1. Cu5AuGa2Al4O12 (P2/m, #10), N replacing O: r2SCAN, against HSE06's band edges dopant acceptor level above the VBM 0.15 eV, deepest defect level measured from the nearest band edge 0.15 eV
2. Li2MgCdTe2Br2 (Pmc21, #26), Se replacing Br: r2SCAN, against HSE06's band edges dopant acceptor level above the VBM 0.44 eV, deepest defect level measured from the nearest band edge 0.44 eV
3. Ta3O7Br (Cmcm, #63), Zr replacing Ta: r2SCAN+rVV10, against HSE06's band edges dopant acceptor level above the VBM 0.68 eV, deepest defect level measured from the nearest band edge 0.68 eV
4. CaLaHgAuO4 (P2/m), Na on Ca's site: r2SCAN, against HSE06's band edges dopant acceptor level above the VBM 0.79 eV, deepest defect level measured from the nearest band edge 0.79 eV
5. ordered Ga0.5Al1.5Te3 (P-1, #2), Be replacing Al: r2SCAN+rVV10, against HSE06's band edges dopant acceptor level above the VBM 0.52 eV, deepest defect level measured from the nearest band edge 0.52 eV
6. wurtzite AlP (P63mc), Si on P's site: r2SCAN+rVV10, against HSE06's band edges dopant acceptor level above the VBM 0.77 eV, deepest defect level measured from the nearest band edge 0.77 eV
7. Ca4CdO5 (I4/m, #87), Na replacing Ca: r2SCAN, against HSE06's band edges dopant acceptor level above the VBM 0.63 eV, deepest defect level measured from the nearest band edge 0.63 eV
8. LiCdTeBr (Pmn21, #31), Se replacing Br: r2SCAN, against HSE06's band edges dopant acceptor level above the VBM 0.52 eV, deepest defect level measured from the nearest band edge 0.52 eV
9. CaInS2Cl (P3m1, #156), Na replacing Ca: r2SCAN+rVV10, against HSE06's band edges (remark: relaxed again to a c axis 7% shorter than its try's) dopant acceptor level above the VBM 1.10 eV, deepest defect level measured from the nearest band edge 1.10 eV
10. Tl6Cd2Br3Cl7 (Cm), S on Cl's site: r2SCAN+rVV10, against HSE06's band edges dopant acceptor level above the VBM 0.40 eV, deepest defect level measured from the nearest band edge 0.40 eV
11. CaHgO2 (R-3m, #166), Na replacing Ca: r2SCAN+rVV10, against HSE06's band edges dopant acceptor level above the VBM 0.75 eV, deepest defect level measured from the nearest band edge 0.75 eV
12. Sr3SnSe4 (Cmmm, #65), As replacing Se: r2SCAN+rVV10, against HSE06's band edges dopant acceptor level above the VBM 0.63 eV, deepest defect level measured from the nearest band edge 0.63 eV